DFT (r2SCAN) predicts that CaGaO2Br (C2/m) has a Ga quadrupolar coupling magnitude of 28.9 MHz, a frequency of the uppermost Ga NQR line of 14.7 MHz, a principal EFG component Vzz at the Br site of -5.24 ×10²¹ V/m², an asymmetry parameter η of the Br EFG tensor of 0.64, a Br quadrupolar coupling magnitude of 39.1 MHz and a frequency of the uppermost Br NQR line of 20.9 MHz.
r2SCAN+rVV10 predicts that rhombohedral RbKB2Br8 (R-3, no. 148) has a K quadrupolar coupling magnitude of 0.286 MHz, a frequency of the uppermost K NQR line of 0.143 MHz, a principal EFG component Vzz at the B site of -0.157 ×10²¹ V/m², an asymmetry parameter η of the B EFG tensor of 0.00, a B quadrupolar coupling magnitude of 0.154 MHz and a frequency of the uppermost B NQR line of 0.077 MHz.
DFT (r2SCAN) gives monoclinic indium tantalate a Ta quadrupolar coupling magnitude of 851 MHz and a frequency of the uppermost Ta NQR line of 173 MHz.
DFT (r2SCAN) gives orthorhombic La4CuN (Pmmn, no. 59) a N quadrupolar coupling magnitude of 0.808 MHz and a frequency of the uppermost N NQR line of 0.675 MHz.
DFT (r2SCAN) predicts that monoclinic LiInW2O8 (lithium indium tungstate) (C2/c, no. 15) has an In quadrupolar coupling magnitude of 67.0 MHz, a frequency of the uppermost In NQR line of 10.9 MHz, a principal EFG component Vzz at the W site of 19.4 ×10²¹ V/m² and an asymmetry parameter η of the W EFG tensor of 0.65.
DFT (r2SCAN) gives orthorhombic La3CuZn2 (Cmmm, no. 65) a Zn quadrupolar coupling magnitude of 0.801 MHz and a frequency of the uppermost Zn NQR line of 0.219 MHz.
DFT (r2SCAN) predicts that tetragonal ZrTi2In4 (I4/mmm, no. 139) has a Ti quadrupolar coupling magnitude of 18.0 MHz, a frequency of the uppermost Ti NQR line of 3.86 MHz, a principal EFG component Vzz at the In site of -10.5 ×10²¹ V/m², an asymmetry parameter η of the In EFG tensor of 0.38, an In quadrupolar coupling magnitude of 195 MHz and a frequency of the uppermost In NQR line of 32.1 MHz.
r2SCAN+U predicts that tetragonal BaCrF4 (I4/mcm, no. 140) has a Cr quadrupolar coupling magnitude of 8.15 MHz, a frequency of the uppermost Cr NQR line of 4.12 MHz, a principal EFG component Vzz at the F site of 5.54 ×10²¹ V/m² and an asymmetry parameter η of the F EFG tensor of 0.35.